DFT results

crystal	symmetry	system	functional	remark	result
alpha-Al2O3	R-3c	complex formed by a substitutional C impurity at the Al site and a substitutional Cl impurity at the O site, in its lowest form at each charge	DFT-HSE06	the supercell may bias an open shell's anisotropy; not checked against measurements	transition level above the valence band top at a hydrostatic volume change of -1.5% (+2/+1) 4.015 eV; transition level above the valence band top at a hydrostatic volume change of +1.5% (+2/+1) 4.215 eV; transition level above the valence band top at -2% biaxial strain in the (001) plane (+2/+1) 4.354 eV; transition level above the valence band top at +2% biaxial strain in the (001) plane (+2/+1) 3.669 eV; transition level above the valence band top at -1% strain under uniaxial stress along [100] in the most favourable orientation (+2/+1) 4.174 eV; transition level above the valence band top at +1% strain under uniaxial stress along [100] in the most favourable orientation (+2/+1) 4.030 eV
bare monoclinic HfO2(-111)	-	reaction WF5* → WF4* + F* (further dissociation; following WF6 → WF5* + F*; the grafted W is bonded to two O of the surface), 1.31 nm² cell	r2SCAN+rVV10	-	zero-point correction to the reaction energy 0.00 eV
CaMgSi2O6 in the amorphous state	-	reaction Mg-O + NH3 → Mg-NH2 + H-O of one molecule with one Mg-O bond, at one 1.99 Å bond picked as typical, with the attacked Mg bonded to 5 O, and the leaving O to 1 Si, 1 Mg and 1 Ca at angles of 101° and 114° to the bond, with the molecule beside it, before it reacts	r2SCAN+rVV10	a learned potential made the glass; other bonds change too	distance from the attacked Mg to the leaving O 2.01 Å; distance from the attacked Mg to the molecule's N 3.30 Å; distance from the molecule's N to the transferred H 1.02 Å; distance from the leaving O to the transferred H 2.75 Å
the reactant complex of the gas-phase protolysis Al(CH3CH(CH3)O)(CH3)2 + CH3CH2OH → Al(CH3CH2O)(CH3)2 + CH3CH(CH3)OH	-	singlet	PBE0-D3(BJ)//ωB97X-D3(BJ)	not checked against measurements	enthalpy at 298 K relative to the separated reactants -84.8 kJ/mol
GaN	-	complex formed by a substitutional Zn impurity at the Ga site and a N vacancy, net spin 1 μB at charge +1 and 0 μB at charge 0	DFT-r2SCAN	one charge is never the lowest (negative U); such barriers missed their lab check, and real ones can be far lower	classical capture barrier from the configuration-coordinate curves (electron capture at charge +1) 0.39 eV; classical capture barrier from the configuration-coordinate curves (hole capture at charge 0) 0.07 eV
HfS2 in space group P-3m1 doped to 1.7×10²¹ cm⁻³ with V on the Hf sublattice (11.1% of sites)	-	bulk layered crystal, periodic array of neutral dopants, at the undoped r2SCAN+rVV10 lattice, no spin-orbit coupling	r2SCAN on r2SCAN+rVV10 geometries	not checked against measurements; the valence band edge is ill-defined	calculated mean energy of the lowest majority-spin V d level in the gap (above the valence band edge) 0.10 eV; calculated bottom of the lowest majority-spin V d level in the gap (above the valence band edge) -0.08 eV; calculated top of the lowest majority-spin V d level in the gap (above the valence band edge) 0.25 eV; filling of the lowest majority-spin V d level in the gap 51 %; share on V of the lowest majority-spin V d level in the gap 68 %
amorphous In-Ga-Zn-O (In:Ga:Zn = 4:1:1)	-	H atom (neighbours In at 1.85 Å (which has 4 O), In at 1.99 Å (4 O), In at 2.35 Å (4 O); nearest O at 2.44 and 2.61 Å) at an O vacancy with one H 2.5 Å away (charge -1; as H on metal; the missing O was bonded to 4 In; the metals nearest to the vacant site are In at 1.9 Å, In at 2.0 Å, In at 2.0 Å, In at 2.4 Å and In at 3.7 Å)	DFT-r2SCAN	such values missed their lab check, which had only other elements; a learned potential made the glass; the structure isn't a minimum in HSE06; it may ionize in a larger cell; metals trap two of the electrons, and in HSE06 such forms are almost never as stable as charge +1; includes a lasting rearrangement of the glass	quadrupole coupling C_Q of ²H 0.058 MHz; field-gradient asymmetry η 0.37
unsaturated bond on a Si atom bonded to three other Si atoms, close to the interface of SiO2 on Si(001)	-	0.7 Å into the Si from interface 2, total charge 0, reaction: Si-F + H2O → Si-OH + HF	r2SCAN+rVV10	one path at one site in one model; not checked against measurements	forward barrier 1.13 eV; reverse barrier 0.88 eV; reaction energy (final less initial state) 0.25 eV
gas-phase dissociative electron attachment e⁻ + Ti(OMe)4(OMe2) → Ti(OMe)3(OMe2)⁻ (as loosely held pieces) + OCH3	-	-	B2GP-PLYP-D3(BJ)//ωB97X-D3(BJ)	not checked against measurements	thermochemical threshold energy at 0 K 4.31 eV
adsorbate-free Pt (111) facet	-	O atom (in CO; bonded to C) of the adsorbed product of the step Ni(CO)4 → Ni(CO)3* + CO*, coverage 0.94 per nm²	r2SCAN ΔSCF on r2SCAN+rVV10 geometries	not checked against measurements; the program warned about the relaxation's electronic state; the product may have lower forms	core-level O 1s binding-energy shift (relative to O bonded to C in gaseous Ni(CO)4, after adding the adsorbate-free surface's work function) -4.14 eV; initial-state part of the O 1s shift (relative to O bonded to C in gaseous Ni(CO)4, after adding the adsorbate-free surface's work function) -0.79 eV; final-state (screening) part of the O 1s shift (relative to O bonded to C in gaseous Ni(CO)4, after adding the adsorbate-free surface's work function) -3.35 eV
tetragonal (P42/nmc) ZrO2 with Y on 3.12% of the cation sites and Cl on 1.56% of the anion sites	-	stress-free, one quasi-random Zr31YO63Cl cell	DFT-r2SCAN	the same calculation in r2SCAN+rVV10 missed its lab check; the tetragonal cell is distorted, and is tetragonal only on average; the cell is held, and may deform if free	mean static permittivity (at fixed strain) 46.0; lowest principal static permittivity (at fixed strain) 19.5; middle principal static permittivity (at fixed strain) 44.5; highest principal static permittivity (at fixed strain) 74.1
Si-O bond rupture in the Si(C6H5)(OH)2-OSiH3 model cluster by H3PO4-assisted water attack in aqueous solution, representing a low-k film or a silane monolayer	-	3 further explicit waters, etchant at 1 mol/L, associative path	PBE0-D3(BJ)/SMD//B3LYP-D4	this method missed its lab check	Gibbs energy of the reactant complex relative to the separated reactants (25 °C) 13.0 kJ/mol; Gibbs energy of the first transition state relative to the separated reactants (Si-O forms, 25 °C) 75.0 kJ/mol; Gibbs energy of the first intermediate relative to the separated reactants (adduct, 25 °C) 63.2 kJ/mol; Gibbs energy of the second intermediate relative to the separated reactants (adduct, 25 °C) 79.1 kJ/mol; Gibbs energy of the product complex relative to the separated reactants (25 °C) 27.5 kJ/mol
vacancy on the Ga site near the interface of SiO2 on both polar surfaces of Al0.25Ga0.75N	-	0.8 Å into the Al0.25Ga0.75N from interface 1, the metal face, (0001), of Al0.25Ga0.75N against SiO2, at a site bonded to 3 N + 1 O	DFT-HSE06	one site in one model; includes a wider rearrangement of the stack; this method missed its lab check	effective correlation energy U (charge +1) 0.28 eV
RuSi	Pm-3m	Mn impurity, rich limits set by the pure elements or spontaneous vacancies, ignoring other compounds	optB86b-vdW on r2SCAN geometries	not checked against measurements	equilibrium activation energy of diffusion as an interstitial, from its most stable site (Ru-rich) 6.10 eV; equilibrium activation energy of diffusion as an interstitial, from its most stable site (Si-rich) 6.71 eV
GaP	F-43m	substitutional Si on the P site at the P-core 90° Shockley partial, Burgers vector 1/6⟨112⟩, line along ⟨110⟩, glide plane (111), core structure: glide set, with the double-period reconstruction, one defect per 15.4 Å of line	DFT-r2SCAN	-	distance from Si to its nearest atom (in the bulk, charge -1) 2.35 Å; Löwdin charge of Si (in the bulk, charge -1) -0.08 e
a-In-Ga-O (cation ratio In:Ga = 1:1)	-	O atom (bonded to 2 In and 1 Ga; 1.80 Å from the defect) at interstitial H (charge +1; as a hydroxyl; nearest metals In at 2.7 Å, In at 2.7 Å, In at 2.8 Å, Ga at 3.0 Å and Ga at 3.4 Å)	LAK on r2SCAN geometries	such values missed their lab check; a learned potential made the glass	quadrupole coupling C_Q of ¹⁷O 2.94 MHz
SiH2CH3 adsorbed on the Mo-precovered (19.4 nm⁻²), Si-terminated (112) surface of tetragonal MoSi2	-	1.24 nm² cell	optB88-vdW//rev-vdW-DF2	the same calculation in rev-vdW-DF2 missed its lab check on clean surfaces; the surface itself rearranges; the layer rearranges into a lower form than its reference; an adsorbed state may be short-lived	formation energy (against CH4(g), SiH4(g) and H2(g)) -2.53 eV; change in adsorption energy from the clean surface (positive if weaker) -1.87 eV
β-Ga2O3	-	complex formed by a substitutional F impurity at the O site and a substitutional Zn impurity at the Ga site, charge +1, spin 1/2, on the Ga site with 4 O at a mean 1.84 Å and the O site with 3 Ga at a mean 1.91 Å, about C1 symmetry, nucleus: Ga with 6 O at 1.92 to 2.07 Å, 2.03 Å from the atom with the most spin	DFT-HSE06	-	net spin on the atom (in its Voronoi cell) -0.005 electrons; net s spin on the atom (in its PAW sphere) -0.003 electrons; net p spin on the atom (in its PAW sphere) -0.005 electrons
Al(111) (clean surface)	-	ordered monolayer of the alkyne C14H26 (R-C≡CH → RCC* + ½ H2, R = dodecyl), 3.63 molecules per nm², 1 per cell	BEEF-vdW on rev-vdW-DF2 geometries	not checked against measurements; a thicker slab binds a little more weakly	reaction energy per molecule (from the uncoated surface and the gas, negative if favourable) -1.18 eV
zinc-blende GaAs	F-43m	Ta on Ga's site, charge +2, no free-carrier scattering, 1e20 defects/cm³	HSE06 (partly with r2SCAN force constants) + T-matrix and Boltzmann transport	the same calculation in r2SCAN missed its lab check on dopants that give free carriers; the defect's scattering is probably a little low; from a small supercell, whose images affect the defect strongly	mean phonon-defect scattering rate (0.5 THz) 0.093 ns⁻¹; mean phonon-defect scattering rate (1 THz) 2.2 ns⁻¹; mean phonon-defect scattering rate (1.5 THz) 28 ns⁻¹; mean phonon-defect scattering rate (2 THz) 110 ns⁻¹; mean phonon-defect scattering rate (3 THz) 59 ns⁻¹; mean phonon-defect scattering rate (4 THz) 71 ns⁻¹
Co	Fm-3m	[010] step on the (100) surface, unreconstructed, one layer high, from the vicinal (501) surface with terraces 8.7 Å wide, for the Co atom with 11 neighbours within 2.94 Å	DFT-PBEsol	-	outward displacement from the bulk site (normal to the vicinal surface) 0.03 Å; mean change in its bond lengths from the bulk -0.7 %; centre of its occupied d states (relative to the Fermi level) -2.33 eV; atomic magnetic moment 1.65 μB
a-In-Ga-O (cation ratio In:Ga = 3:1)	-	O atom (bonded to 3 In and 1 Ga at 1.86 to 2.40 Å), defect-free, quenched sample 7	DFT-r2SCAN	such values missed their lab check; a learned potential made the glass	quadrupole coupling C_Q of ¹⁷O -2.97 MHz; field-gradient asymmetry η 0.31
ZnF2(110) plus one ZnF2 unit	-	ligand transfer F* + HCl → Cl* + HF, which hands Cl to the added Zn atom (originally bonded to 5 F), 1.65 nm² cell	HSE06-D3(BJ)//r2SCAN+rVV10	r2SCAN+rVV10 missed its lab check on barriers	activation barrier (from the adsorbed state) 0.02 eV; transition-state energy (relative to the separated reactants) -0.59 eV; reverse barrier (from the adsorbed products) 0.39 eV
F/NH-terminated β-Si3N4(0001) (6.0 F/nm², 6.0 NH/nm²)	-	ligand transfer F* + SiCl3(CH3) → Cl* + SiFCl2(CH3), which hands Cl to a top Si atom (originally bonded to 3 N and 1 F), 1.50 nm² cell	r2SCAN+rVV10	-	zero-point correction to the activation barrier (from the adsorbed state) 0.00 eV; zero-point correction to the transition-state energy (relative to the separated reactants) 0.01 eV; zero-point correction to the adsorption energy before reaction 0.02 eV; zero-point correction to the reaction energy (from the separated reactants to the separated products) -0.01 eV